Simulation summary

Crystal & System & Functional & Remark & Log10 of the uptake rate on TiN(100) over that on Si3N4 (150 °C) & Log10 of the uptake rate on TiN(100) over that on Si3N4 (250 °C) & Log10 of the uptake rate on TiN(100) over that on Si3N4 (350 °C) \\
\hline
bare TiN(100) versus amorphous Si3N4 with 4.3 NH2 and 4.3 NH per nm² & initial uptake of bis(ethylcyclopentadienyl)ruthenium after the inhibitor 1,2,4-triazole (100 Pa; a layer with a one-molecule gap in each cell wherever it stays), precursor at 10 Pa & transition-state theory on optB88-vdW//r²SCAN+rVV10 (no better than guessing on published processes) & r2SCAN+rVV10 missed its lab check on sticking probabilities; first steps on ideal surfaces, not a film's selectivity; one patch of a glass that a learned potential made; the slab has a lower form; this approach missed its lab check on selectivity; uptake on Si3N4 is rough; uptake on TiN(100) may be too low & -39.3 & -31.7 & -22.9 \\